{"compound": "amorphous InGaZnO4 (cooled at 270 K/ps)", "system": "O atom (neighbours Ga at 1.87 Å (which has 4 O), In at 2.14 Å (6 O), In at 2.25 Å (6 O), In at 2.33 Å (6 O)), defect-free, quenched sample 3, 1 eV broadening, energy scale calibrated to ZnO's measured peak", "method": "LAK with a full core hole on r2SCAN geometries", "remark": "such values missed their lab check; a learned potential made the glass", "O K-edge onset energy (σ = 0.25 Mb) [eV]": 532.48, "centroid energy of the O K-edge absorption spectrum between 528 and 548 eV [eV]": 538.22, "oxygen K-edge absorption peak energy (1st of 3 peaks) [eV]": 533.9, "E_peak (O K-edge XAS, 2nd of 3 peaks) [eV]": 537.5, "O K-edge XANES peak position (peak 3 of 3) [eV]": 545.2}